Calculated properties

Formula  System  Theory  Remark  E_seg at the most stable site (reference: most stable site in bulk Mo, negative = bound) [eV]
Σ17 (530)[001] symmetric tilt boundary in bcc molybdenum containing fluorine impurities  boundary loaded with 1.15 solute atoms per nm²  RPBE  the same calculation in r2SCAN missed its lab check  -2.07